First-principles data

Formula & Space group & System & Theory & Result \\
\hline
RuB₄ & #58 & at 8 GPa & PBE & distance from Ru to its farthest first-shell neighbor 2.337 Å; ΔV/V_0 -2.928 % \\
ordered RuBr₁.₅I₁.₅ & #38 & +2.4% biaxial strain in the (100) plane & PBE+D3(BJ) & distance from Ru to its farthest first-shell neighbor 2.975 Å; (100) out-of-plane strain -0.500 % \\
RuRh3Co2 & C2/m & +2.4% biaxial strain in the (001) plane & PBEsol & distance from Ru to its farthest first-shell neighbor 2.699 Å; (001) out-of-plane strain -1.124 % \\
ordered RuCl₁.₅Br₁.₅ & #38 & +2.4% biaxial strain in the (001) plane & rVV10 & distance from Ru to its farthest first-shell neighbor 2.529 Å; (001) out-of-plane strain -1.559 % \\
RuNiGe2 & P21 & -1.6% biaxial strain in the (010) plane & PBEsol & distance from Ru to its farthest first-shell neighbor 3.003 Å; (010) out-of-plane strain 2.018 % \\
Ru4PdNi3Si4 & Pm & +0.5% uniaxial strain along [010] & r2SCAN & distance from Ru to its farthest first-shell neighbor 2.932 Å; mean strain normal to the load axis -0.171 % \\
RuIr₂NbO₈ & #35 & -1.6% uniaxial strain along [001] & PBE & distance from Ru to its farthest first-shell neighbor 2.005 Å; mean strain normal to the load axis 0.626 % \\
RuCuAl & Fmmm & +2.4% uniaxial strain along [001] & PBEsol & distance from Ru to its farthest first-shell neighbor 2.901 Å; mean strain normal to the load axis -0.741 % \\
W₂TiRuO₈ & #10 & +3% biaxial strain in the (001) plane & PBE & distance from Ru to its farthest first-shell neighbor 2.073 Å; (001) out-of-plane strain -3.812 % \\
Ru11Mo & Pmm2 & - & PBE & distance from Ru to its farthest first-shell neighbor 2.758 Å \\
RuRh & #5 & at 16 GPa & r2SCAN & distance from Ru to its farthest first-shell neighbor 2.669 Å; ΔV/V_0 -4.467 % \\
RuAl2 & Fddd & -2% uniaxial strain along [100] & r2SCAN & distance from Ru to its farthest first-shell neighbor 2.676 Å; mean strain normal to the load axis 0.422 % \\
TiNbRu2 & Pmma & +2% biaxial strain in the (001) plane & PBE & distance from Ru to its farthest first-shell neighbor 3.141 Å; (001) out-of-plane strain -2.013 % \\
OsRuB₄ & #25 & -1% biaxial strain in the (001) plane & PBEsol & distance from Ru to its farthest first-shell neighbor 2.272 Å; (001) out-of-plane strain 0.391 % \\
Zr3WRu2Si3 & Amm2 & +1% biaxial strain in the (100) plane & PBEsol & distance from Ru to its farthest first-shell neighbor 3.031 Å; (100) out-of-plane strain -1.107 % \\
marcasite-type RuAs₂ & #58 & -1.5% uniaxial strain along [010] & PBEsol & distance from Ru to its farthest first-shell neighbor 2.465 Å; mean strain normal to the load axis 0.295 % \\
RuCo & #6 & +1.5% biaxial strain in the (001) plane & PBEsol & distance from Ru to its farthest first-shell neighbor 2.651 Å; (001) out-of-plane strain -0.729 % \\
Ru7Co & Amm2 & -1% uniaxial strain along [001] & PBEsol & distance from Ru to its farthest first-shell neighbor 2.687 Å; mean strain normal to the load axis 0.256 % \\
Zr₂VRu₃Si₃ & #38 & +2.4% biaxial strain in the (001) plane & PBE & distance from Ru to its farthest first-shell neighbor 3.080 Å; (001) out-of-plane strain -1.818 % \\
Ti₂Ta₂Ru₅Al & #38 & +2% uniaxial strain along [001] & r2SCAN & distance from Ru to its farthest first-shell neighbor 3.136 Å; mean strain normal to the load axis -0.568 % \\
RuCo₄Ni₂ & #8 & -0.8% biaxial strain in the (010) plane & PBEsol & distance from Ru to its farthest first-shell neighbor 2.517 Å; (010) out-of-plane strain 0.548 % \\
Ru₂AsS & #25 & at 5 GPa & LDA & distance from Ru to its farthest first-shell neighbor 2.909 Å; ΔV/V_0 -2.527 % \\
Ru₂Si & #62 & - & r2SCAN & distance from Ru to its farthest first-shell neighbor 2.872 Å \\
RuWO₅ & #38 & - & r2SCAN & distance from Ru to its farthest first-shell neighbor 2.117 Å \\